Calculated properties

Fr₂AsCl₅ [I4mm, No. 107]; r2SCAN; lowest optical phonon at the zone centre (negative if imaginary) 29.72 cm⁻¹; mean electronic relative permittivity 2.777; long-wavelength refractive index (mean over directions) 1.666; birefringence (extraordinary less ordinary index) -0.121
Ga3PAs2 [P3m1], +1% uniaxial strain along [0001]; r2SCAN; lattice constant a 3.948 Å; lattice constant c 9.789 Å; density 4.900 g/cm³; mean distance to the nearest neighbour 2.410 Å; shortest distance from As to its first shell of neighbours 2.435 Å; longest distance from As to its first shell of neighbours 2.469 Å
NaCaInF₆ [P3, No. 143]; r2SCAN; density 4.662 g/cm³; mean distance to the nearest neighbour 2.251 Å; lattice constant a 5.898 Å; lattice constant c 3.451 Å; mean distance from the In site to its 9 nearest neighbours 2.253 Å
Mg₃CdO₄ [Cmmm, No. 65]; r2SCAN; mean electronic relative permittivity 3.541; long-wavelength refractive index (mean over directions) 1.882